Computed values

Task: estimate the DFT-LDA result for Sr$_{4}$TeSeH$_{4}$ (P2/m, No. 10) (remark: doubtful: it includes the strain energy of another functional's geometry).
Answer: energy of mixing from Sr2TeH2 and Sr2SeH2 in the I4/mmm structure 7.433 meV/atom